When BaSrCu2Si2 (P-3m1) (wavelength: 633, thickness: 10) is calculated with r2SCAN, from the optical spectrum, the intraband plasma frequency is 4.62 eV.

We ran r2SCAN, from the optical spectrum on LiPdSb (F-43m) and found that its intraband plasma frequency is 7.23 eV.

We ran r2SCAN+rVV10, from the optical spectrum on Na2Ag2I (No. 166) and found that its intraband plasma frequency is 3.82 eV.

We ran r2SCAN, from the optical spectrum on RbSrBi2O6 (No. 123) and found that its intraband plasma frequency is 3.54 eV.

We ran PBEsol, from the optical spectrum on Li2Mg2In (R-3m) (wavelength: 300, thickness: 10) and found that its intraband plasma frequency is 5.15 eV.

We ran r2SCAN+rVV10, from the optical spectrum on Li2YS2 (No. 164) and found that its intraband plasma frequency is 3.90 eV.

When CaMgPb2 (No. 123) is calculated with r2SCAN, from the optical spectrum, the intraband plasma frequency is 7.02 eV.

When KBi (Pmma) is calculated with r2SCAN, from the optical spectrum, the intraband plasma frequency is 3.04 eV.

We ran r2SCAN, from the optical spectrum on Zr6CoAl2 (No. 189) and found that its intraband plasma frequency is 3.61 eV.

We ran r2SCAN, from the optical spectrum on Ca2Pt2Al (C2/c) and found that its intraband plasma frequency is 2.64 eV.

We ran PBEsol, from the optical spectrum on Na3SrNiGe (P4/nmm) (wavelength: 633, thickness: 10) and found that its intraband plasma frequency is 3.37 eV.

We ran PBEsol, from the optical spectrum on Y6Cu5Si7 (No. 189) (wavelength: 633, thickness: 10) and found that its intraband plasma frequency is 2.94 eV.

When BiSb2Te (No. 166) is calculated with r2SCAN, from the optical spectrum, the intraband plasma frequency is 10.42 eV.

We ran r2SCAN+rVV10, from the optical spectrum on CuBe (No. 221) and found that its intraband plasma frequency is 9.75 eV.

When LuCCl (No. 12) is calculated with r2SCAN+rVV10, from the optical spectrum, the intraband plasma frequency is 4.09 eV.

We ran r2SCAN, from the optical spectrum on BaSrNb2O6 (No. 123) and found that its intraband plasma frequency is 4.73 eV.

When MgPt2Al2 (No. 164) (wavelength: 633, thickness: 10) is calculated with PBE, from the optical spectrum, the intraband plasma frequency is 6.23 eV.

When Na2MgHgP (No. 129) is calculated with r2SCAN+rVV10, from the optical spectrum, the intraband plasma frequency is 3.77 eV.

When Mg2AuIn (F-43m) is calculated with r2SCAN, from the optical spectrum, the intraband plasma frequency is 6.48 eV.

When Mg2CdIn (I4/mmm) is calculated with r2SCAN, from the optical spectrum, the intraband plasma frequency is 8.88 eV.

We ran r2SCAN, from the optical spectrum on SrCa7Pd2 (No. 225) and found that its intraband plasma frequency is 3.30 eV.

When Pb2NbMoS4 (P-6m2) is calculated with r2SCAN, from the optical spectrum, the intraband plasma frequency is 4.76 eV.

When CaMg2Pd (No. 63) is calculated with r2SCAN, from the optical spectrum, the intraband plasma frequency is 5.37 eV.

When Pd2AlSi (No. 225) (wavelength: 633, thickness: 10) is calculated with PBEsol, from the optical spectrum, the intraband plasma frequency is 6.62 eV.

When YSbSe (P4/nmm) is calculated with r2SCAN, from the optical spectrum, the intraband plasma frequency is 4.78 eV.

We ran PBE, from the optical spectrum on TiMo2C (No. 139) (wavelength: 450, thickness: 10) and found that its intraband plasma frequency is 3.97 eV.

When TaTeS (No. 156) is calculated with r2SCAN+rVV10, from the optical spectrum, the intraband plasma frequency is 3.92 eV.

When UFe2SiC (Cmcm) (wavelength: 450, thickness: 10) is calculated with PBEsol, from the optical spectrum, the intraband plasma frequency is 2.26 eV.

When Ba3CdIn2 (No. 164) (wavelength: 633, thickness: 10) is calculated with PBE, from the optical spectrum, the intraband plasma frequency is 3.54 eV.

When BaSbF (No. 129) is calculated with r2SCAN+rVV10, from the optical spectrum, the intraband plasma frequency is 5.33 eV.

We ran r2SCAN, from the optical spectrum on V2Pd (No. 69) and found that its intraband plasma frequency is 5.11 eV.

When Zr6MoSb2 (P-62m) (wavelength: 633, thickness: 10) is calculated with PBEsol, from the optical spectrum, the intraband plasma frequency is 2.45 eV.